Simulation summary

- bare TiN(100) surface, reaction [C6H9]* + RuO4 → [C6H9]O2RuO2* at a full inhibitor layer of 1-hexyne (bound by BuCCH → C6H9* + ½ H2; 5.6 per nm²), slab cell with a surface area of 1.78 nm²: r2SCAN+rVV10 (remark: its electronic state is in doubt; other bonds change too) transition-state C-O distance of the reacting pairs, shorter of the two 1.44 angstrom, TS C···O distance, longer reacting contact 1.75 angstrom
- OH-terminated hexagonal La2O3(0001) at a coverage of 10.0 OH nm⁻², reaction Ru(tmm)(CO)3 → RuC7H6O3* (in which the surface's O-H bond parts; Ru(tmm)(CO)3 = tricarbonyl(trimethylenemethane)ruthenium) at a full inhibitor layer of aniline (bound by aniline + OH* → C6H6N* + H2O; 3.3 per nm²), less one molecule per cell,, slab cell with a surface area of 1.20 nm²: r2SCAN+rVV10 (remark: the slab has a lower form; the surface has many forms, and lower ones may exist) dTS(C–O), reacting atoms 1.83 angstrom, dTS(O–H), reacting atoms 0.97 angstrom